Simulation summary

| crystal | system | theory | remark | O 1s binding energy shift in the initial-state approximation, relative to the O mean in the pristine film [eV] | initial-state O 1s core-level shift (CLS) from the same atom's binding energy in the pristine structure [eV] |
|---|---|---|---|---|---|
| amorphous InGaZnO4 of low density (4.75 g/cm³) | O atom (bonded to 3 Ga; 3.39 Å from the defect) at an O vacancy (charge 0; the missing O was bonded to 1 In, 1 Ga and 1 Zn; nearest metals In at 1.5 Å, Zn at 1.7 Å, Ga at 2.7 Å, Zn at 2.9 Å and Zn at 3.5 Å) | DFT-r2SCAN | not checked against measurements; a learned potential made the glass; includes a lasting rearrangement of the glass; with the core hole its sign may differ | 0.06 | -0.45 |